| crystal | case | theory | remark | result |
|---|---|---|---|---|
| a-InGaZnO (In:Ga:Zn = 1:1:2) | O atom (bonded to 2 Ga and 2 Zn; 3.74 Å from the defect) at interstitial H (charge -1; as a hydroxyl; nearest metals Ga at 2.3 Å, Zn at 2.4 Å, In at 3.0 Å, Ga at 3.1 Å and In at 3.1 Å) | HSE06 on r²SCAN geometries | such values missed their lab check; a learned potential made the glass; it may ionize in a larger cell; metals trap two of the electrons, and in HSE06 such forms are almost never as stable as charge +1 | quadrupole coupling C_Q of ¹⁷O 3.36 MHz |
| InGaZnO₄ in a low-density amorphous state at 5.53 g/cm³ | O atom (of a hydroxyl; neighbours In at 2.18 Å (which has 6 O), In at 2.25 Å (6 O); H at 0.967 Å; 0.97 Å from the defect) at interstitial H (charge +1; as a hydroxyl; nearest metals In at 2.7 Å, In at 2.8 Å, In at 3.0 Å, Ga at 3.2 Å and Ga at 3.3 Å) | r²SCAN | such values missed their lab check; a learned potential made the glass; includes a lasting rearrangement of the glass | quadrupole coupling C_Q of ¹⁷O -6.87 MHz; field-gradient asymmetry η 0.46 |